Simulation summary

hydroxylated monoclinic ZrO2(-111), with 4.5 bridging OH per nm², after adsorbing 6.0 HF per nm², 1.33 nm² cell by r2SCAN+rVV10 (remark: a rebuilt layer, which a real surface needn't reach; from a provisional projection) → H-O ICOHP (avg.), added H attached to 1 O -9.05 eV, mean H-O bond order (ICOBI) for added H bonded to 1 O 0.73
initially clean, siloxane-terminated α-quartz SiO2(0001) surface after adsorption of 7.0 HBr molecules per nm², lateral cell area of 1.44 nm² by r2SCAN+rVV10 (remark: a rebuilt layer, which a real surface needn't reach; from a provisional projection) → H-O ICOHP (avg.), added H attached to 1 O -8.65 eV, mean H-O bond order (ICOBI) for added H bonded to 1 O 0.71
In2O3(111) (bixbyite phase, fluorinated, 3.4 μ-F/nm²) + 0.6 adsorbed HF/nm², lateral cell area of 1.78 nm² by r2SCAN+rVV10 (remark: from a provisional projection) → H-O ICOHP (avg.), added H attached to 1 O -9.34 eV, mean H-O bond order (ICOBI) for added H bonded to 1 O 0.82
initially bare amorphous HfO2, after adsorbing 2.5 HCl per nm², 1.20 nm² cell by r2SCAN+rVV10 (remark: a rebuilt layer, which a real surface needn't reach; from a provisional projection; one patch of a glass that a learned potential made) → H-O ICOHP (avg.), added H attached to 1 O -9.17 eV, mean H-O bond order (ICOBI) for added H bonded to 1 O 0.77
initially bare amorphous Al2O3, after adsorbing 14.4 HCl per nm², 1.11 nm² cell by r2SCAN+rVV10 (remark: a rebuilt layer, which a real surface needn't reach; from a provisional projection; one patch of a glass that a learned potential made) → H-O ICOHP (avg.), added H attached to 1 O -8.76 eV, mean H-O bond order (ICOBI) for added H bonded to 1 O 0.72
HBr/MgO(100) (5.7 molecules nm⁻² adsorbed on the clean surface), lateral cell area of 1.41 nm² by r2SCAN+rVV10 (remark: a rebuilt layer, which a real surface needn't reach; from a provisional projection) → H-O ICOHP (avg.), added H attached to 1 O -9.06 eV, mean H-O bond order (ICOBI) for added H bonded to 1 O 0.71
hydroxylated wurtzite ZnO(0001) with 5.6 bridging OH per nm², after adsorbing 0.9 HCl per nm², lateral cell area of 1.08 nm² by r2SCAN+rVV10 (remark: a rebuilt layer, which a real surface needn't reach; from a provisional projection; the polar slab has an unscreened field) → H-O ICOHP (avg.), added H attached to 1 O -9.07 eV, mean H-O bond order (ICOBI) for added H bonded to 1 O 0.72
a rearranged form of bare β-Ga2O3(010), after adsorbing 0.7 HBr per nm², 1.37 nm² cell by r2SCAN+rVV10 (remark: from a provisional projection) → H-O ICOHP (avg.), added H attached to 1 O -9.20 eV, mean H-O bond order (ICOBI) for added H bonded to 1 O 0.78
surface formed by adsorbing 3.1 HF per nm² on fluorinated rutile SnO2(110) with terminal and bridging F coverages of 4.7 and 4.7 nm⁻², respectively, lateral cell area of 1.29 nm² by r2SCAN+rVV10 (remark: a rebuilt layer, which a real surface needn't reach; from a provisional projection; sensitive to the slab's thickness) → H-O ICOHP (avg.), added H attached to 1 O -9.13 eV, mean H-O bond order (ICOBI) for added H bonded to 1 O 0.74
initially bare anatase TiO2(101) surface at an adsorbed HCl coverage of 1.7 nm⁻², lateral cell area of 1.16 nm² by r2SCAN+rVV10 (remark: from a provisional projection) → H-O ICOHP (avg.), added H attached to 1 O -9.22 eV, mean H-O bond order (ICOBI) for added H bonded to 1 O 0.76
initially bare bixbyite Y2O3(111) surface at an adsorbed HF coverage of 0.5 nm⁻², lateral cell area of 1.94 nm² by r2SCAN+rVV10 (remark: from a provisional projection) → H-O ICOHP (avg.), added H attached to 1 O -9.36 eV, mean H-O bond order (ICOBI) for added H bonded to 1 O 0.82
GaN(0001), with OH on three in four of the top Ga atoms and H2O on the rest, after adsorbing 1.0 HCl per nm², 1.05 nm² cell by r2SCAN+rVV10 (remark: from a provisional projection; the polar slab has an unscreened field; the starting surface has a lower form) → H-O ICOHP (avg.), added H attached to 1 O -9.04 eV, mean H-O bond order (ICOBI) for added H bonded to 1 O 0.72
amorphous InGaZnO4 with 12.0 HCl nm⁻² adsorbed on the clean surface, lateral cell area of 1.16 nm² by r2SCAN+rVV10 (remark: a rebuilt layer, which a real surface needn't reach; from a provisional projection; one patch of a glass that a learned potential made) → H-O ICOHP (avg.), added H attached to 1 O -9.08 eV, mean H-O bond order (ICOBI) for added H bonded to 1 O 0.73